DFT results

According to GGA-PBEsol, Ta<sub>3</sub>W<sub>2</sub>Nb (Cmm2) has a lowest optical phonon at the zone centre (negative if imaginary) of 57.00 cm⁻¹, an electron-phonon coupling constant λ of 0.646 and an electrons' mean free path at 300 K of 5.480 nm.

At the GGA-PBEsol level, Al3GaC2O2 (Fmm2) (-0.8% uniaxial strain along [010]) (remark: doubtful) shows a mean electronic relative permittivity of 5.806 and a long-wavelength refractive index (mean over directions) of 2.410.

At the GGA-PBEsol level, CoPdNi2 (R3m) (+2.4% biaxial strain in the (0001) plane, other dimensions held) (remark: without LO-TO splitting) shows a top optical phonon of 288 cm-1.

At the vdW-DF-cx level, Sr<sub>2</sub>CdCu (R3m) shows a resistivity times mean free path, ρλ (in the basal plane) of 16.11 10⁻¹⁶ Ω m² and a resistivity times mean free path, ρλ (along c) of 19.67 10⁻¹⁶ Ω m².

According to r²SCAN, SrRuTeO<sub>6</sub> (P312) (uniaxial strain ε = -2.4% along [0001]) (remark: without LO-TO splitting) has a top optical phonon of 679 cm-1.

At the OFR2 level, Sc<sub>2</sub>HfAg (P4/mmm) shows an energy of formation of -0.11 eV/atom.

According to HSE, BeZnSeTe (R3m) has a volume of 22.9 Å³/atom.

According to r²SCAN, ScNiRhSi<sub>2</sub> (I-4m2) has a density of states within about 0.2 eV of the Fermi level of 0.568 states/eV per atom.

According to r²SCAN, ScZnAlO<sub>4</sub> (R3m) (uniaxial strain ε = +1.2% along [0001]) has an energy relative to the unstrained cell of 1.088 meV/atom and a uniaxial stress, positive in tension of 2.841 GPa.

According to BLYP, LiSe (Immm) has an energy of formation of -1.01 eV/atom.

According to vdW-DF-cx, Lu<sub>2</sub>BrClI<sub>4</sub> (Pm) has a volume of 34.4 Å³/atom.

According to rev-vdW-DF2, MgI<sub>2</sub> (R-3m) (remark: doubtful) has a lattice thermal conductivity along the c axis at 300 K of 0.640 W/(m K).